Simulation summary

Task: estimate the r2SCAN meta-GGA result for a (112̄0)-oriented rhombohedral AgScGeSe₃ surface in R3m, no. 160.
Answer: surface formation energy 0.5 J m⁻²

Q: What does r2SCAN meta-GGA give for a (010)-oriented monoclinic Hf₃Ti₇O₂₀ surface in P2/c, no. 13?
A: The surface formation energy is 1.0 J m⁻².

Q: What does r2SCAN meta-GGA give for the (210) surface of Ga4BiSb3 in Pmn21?
A: The surface formation energy is 0.4 J m⁻².

Q: What does r2SCAN+U give for the (2-1-16) surface of MgTi(BO3)2 in R-3?
A: The surface formation energy is 1.1 J m⁻².

Task: estimate the r2SCAN meta-GGA result for a (101̄0)-oriented hexagonal germanium monosulfide surface in P6₃mc, no. 186 (remark: perhaps lowered by a distortion).
Answer: surface formation energy 0.1 J m⁻²

Task: estimate the r2SCAN meta-GGA result for a (001)-oriented tetragonal Ti₂MoCu surface in P4/nmm, no. 129.
Answer: surface formation energy 1.5 J m⁻²

Q: What does r2SCAN+rVV10 give for a (012)-oriented orthorhombic Tl₅SrTiVS₈ surface in P2₁2₁2, no. 18?
A: The surface formation energy is 0.3 J m⁻².

Q: What does r2SCAN meta-GGA give for a (111)-oriented triclinic Li₃Ni₇TiO₁₁ surface in P1, no. 1?
A: The surface formation energy is 1.4 J m⁻².

Q: What does r2SCAN+rVV10 give for a (101̄5)-oriented hexagonal WMoS₄ surface in P6̄m2, no. 187 (remark: may be polar)?
A: The surface formation energy is 1.3 J m⁻².

Q: What does r2SCAN+rVV10 give for a (110)-oriented cubic Ca₂AlGeO₆ surface in Fm3̄m, no. 225?
A: The surface formation energy is 1.7 J m⁻².

Q: What does r2SCAN meta-GGA give for a (110)-oriented cubic CaLaCo₂H₆ surface in Fm3̄m, no. 225?
A: The surface formation energy is 0.7 J m⁻².

Task: estimate the r2SCAN meta-GGA result for the (110) surface of MnCo3 in P4/mmm.
Answer: surface formation energy 2.4 J m⁻²

Q: What does r2SCAN+rVV10 give for a (011̄1)-oriented trigonal Ga₄Al₂Sb₅As surface in P3m1, no. 156?
A: The surface formation energy is 0.7 J m⁻².

Q: What does DFT (PBEsol) give for the (3-1-21) surface of Zn2SiO4 in R-3?
A: The surface formation energy is 1.1 J m⁻².

Task: estimate the r2SCAN meta-GGA result for a (111)-oriented tetragonal LaMg₁₂ surface in I4/mmm, no. 139.
Answer: surface formation energy 0.8 J m⁻²

Task: estimate the r2SCAN+rVV10 result for a (110)-oriented cubic Pd₆TeS₈ surface in Fm3̄m, no. 225.
Answer: surface formation energy 0.7 J m⁻²

Q: What does r2SCAN+rVV10 give for a (103)-oriented tetragonal Cs₂AgGaBr₄Cl₂ surface in I4/mmm, no. 139 (remark: perhaps lowered by a distortion)?
A: The surface formation energy is 0.3 J m⁻².

Task: estimate the r2SCAN meta-GGA result for the (110) surface of MgGa4Se7 in Imm2 (remark: perhaps lowered by a distortion).
Answer: surface formation energy 0.4 J m⁻²

Q: What does r2SCAN meta-GGA give for a (101̄1)-oriented InGaO₃ II surface?
A: The surface formation energy is 1.4 J m⁻².

Task: estimate the r2SCAN meta-GGA result for the (10-12) surface of Ti4GeN3 in P63/mmc.
Answer: surface formation energy 1.9 J m⁻²

Task: estimate the r2SCAN meta-GGA result for the (100) surface of MgZn3O4 in Pmn21.
Answer: surface formation energy 1.3 J m⁻²

Task: estimate the r2SCAN meta-GGA result for a (001)-oriented tetragonal SrLa₃Mn₄Sn₄ surface in P4/nmm, no. 129.
Answer: surface formation energy 0.4 J m⁻²

Task: estimate the r2SCAN meta-GGA result for a (221)-oriented tetragonal Li₂Zn₃GeP₄ surface in P4̄2m, no. 111 (remark: may be polar).
Answer: surface formation energy 0.7 J m⁻²

Q: What does r2SCAN+rVV10 give for the (110) surface of In4As3P in Pmm2?
A: The surface formation energy is 0.9 J m⁻².